HSE06 + transition-state theory with r2SCAN prefactors predicts that H interstitial in low-density amorphous InGaZnO4 (5.24 g/cm³) (model 1 (168 atoms/cell)) (remark: a learned potential made the glass; the activation energy is too high, to judge by measurements) has a log₁₀(D / cm² s⁻¹) at 100 °C for EF = E_CBM, including trapping at q = -1 of -17.5, a log₁₀(D / cm² s⁻¹) at 200 °C for EF = E_CBM, including trapping at q = -1 of -14.1, a log₁₀(D / cm² s⁻¹) at 300 °C for EF = E_CBM, including trapping at q = -1 of -11.9 and a log₁₀(D / cm² s⁻¹) at 400 °C for EF = E_CBM, including trapping at q = -1 of -10.3.